Computed values

Calculations on the reaction Si2H6(g) → Si2H5* + H* (dissociative adsorption) at two neighbouring atoms of a step's edge (bare Si and bare Si) on Si(001)-(2×1):H surface with SB steps of the nonrebonded type, bare only at the reaction site (4.73 nm² cell) with rev-vdW-DF2//r2SCAN+rVV10 (remark: r2SCAN+rVV10 missed its lab check on barriers; a spin crossing wasn't calculated; its electronic state is in doubt) yield a transition-state energy relative to the adsorbed state of 0.05 eV, an apparent activation energy (TS relative to the separated reactants) of -0.34 eV, a reverse barrier of 2.12 eV and an effective energy barrier (largest climb from any state to any later state on the path) of 0.05 eV. With RPBE//r2SCAN+rVV10, we obtain for the reaction MoF6 → MoF5* + F* (dissociative adsorption) on clean monoclinic HfO2(-111) (1.31 nm² cell) (remark: r2SCAN+rVV10 missed its lab check on barriers; a higher saddle may lie on the way; a lower path may exist; the saddle covers only a later part of the step) a reaction barrier referenced to the starting point of the path of 1.21 eV, an apparent activation energy (TS relative to the separated reactants) of -1.38 eV and an effective energy barrier (largest climb from any state to any later state on the path) of 1.30 eV. Calculations on the reaction O-H* + BuCCH → O-(BuCCH·H)* (BuCCH = 1-hexyne) on OH-terminated amorphous SiO2 (4.1 OH nm⁻²) (1.45 nm² cell) with HSE06-D3(BJ)//r2SCAN+rVV10 (remark: r2SCAN+rVV10 missed its lab check on barriers; one patch of a glass that a learned potential made; the slab has a lower form) yield a ΔE‡ (from the adsorbed state) of 1.74 eV and an apparent barrier (transition state vs. separated reactants) of 0.72 eV. With rev-vdW-DF2//r2SCAN+rVV10, we obtain for the reaction pyrrole → NC4H4* + H* (by N-H scission, opening one of the surface's Si-N bonds) on a-Si3N4 with 4.3 NH2/nm² and 4.3 NH/nm² (1.16 nm² cell) (remark: r2SCAN+rVV10 missed its lab check on barriers; a lower path may exist; its edge-sharing tetrahedra may be unusually reactive; one patch of a glass that a learned potential made; the slab has a lower form) a ΔE‡ (from the adsorbed state) of 1.48 eV and an apparent barrier (transition state vs. separated reactants) of 0.76 eV. With r2SCAN+rVV10, we obtain for the reaction O-H* + MoO2Cl2 → O-MoO2Cl* + HCl (first ligand exchange) on Si0.5Ge0.5(100), with OH on each dimer's Si and H on its Ge, on alternate sides of the row (1.22 nm² cell) (remark: this method missed its lab check on barriers; one random arrangement of the alloy) a transition-state energy relative to the adsorbed state of 0.66 eV, an apparent activation energy (TS relative to the separated reactants) of -0.23 eV, a ΔE‡_rev (adsorbed products) of 0.64 eV and an overall energy barrier including desorption (largest rise from any state to a later one) of 0.66 eV. With optB88-vdW//r2SCAN+rVV10, we obtain for the reaction Mo(PhEt)2 → C16H19Mo* + H* (by C-H scission; Mo(PhEt)2 = bis(ethylbenzene)molybdenum) at a full inhibitor layer of butanethiol (bound by BuSH → C4H9* + S* + ½ H2; 2.7 per nm²) on bare tungsten(110) (1.48 nm² cell) (remark: not checked against measurements; an unconfirmed saddle; the inhibitors move aside, over an unknown barrier) a ΔE‡ (from the adsorbed state) of 1.39 eV. Calculations on the reaction [C6H6N]* + Ru(tmm)(CO)3 → [C6H6N]Ru(tmm)(CO)2* + CO (Ru(tmm)(CO)3 = tricarbonyl(trimethylenemethane)ruthenium) at a full inhibitor layer of aniline (bound by aniline → C6H6N* + ½ H2; 4.5 per nm²) on bare TiN(100) (1.78 nm² cell) with r2SCAN+rVV10 (remark: not checked against measurements; from a constrained structure, not a true saddle; its electronic state is in doubt) yield a ΔE‡ (from the adsorbed state) of 5.72 eV. With rev-vdW-DF2//r2SCAN+rVV10, we obtain for the reaction H* + H* → H2(g) (recombinative desorption) at neighbouring atoms of two dimers in one row (Si-H and Si-H) on H-covered Si(001)-2×1, with one P atom just under the site (2.36 nm² cell) (remark: r2SCAN+rVV10 missed its lab check on barriers) an activation energy Ea of 1.55 eV and a ΔE‡_rev (adsorbed products) of 0.48 eV. Calculations on the reaction Ge2H6(g) → GeH3* + GeH3* (dissociative adsorption) at two bonded surface atoms (bare Ge and bare Ge) on otherwise H-passivated Ge(110) surface (1.36 nm² cell) with r2SCAN+rVV10 (remark: this method missed its lab check on barriers) yield a transition-state energy relative to the adsorbed state of 0.79 eV, an apparent activation energy (TS relative to the separated reactants) of 0.35 eV and an effective energy barrier (largest climb from any state to any later state on the path) of 0.79 eV. With rev-vdW-DF2//r2SCAN+rVV10, we obtain for the etch step *MoF3 + *F → MoF4(g) (the Mo is an adatom, and takes F from the terrace) on Mo(110) whose terrace holds 0.9 F atoms per nm² (1.12 nm² cell) (remark: not checked against measurements; a structure isn't fully relaxed; the path was followed in a higher electronic state) an energy barrier of 0.43 eV.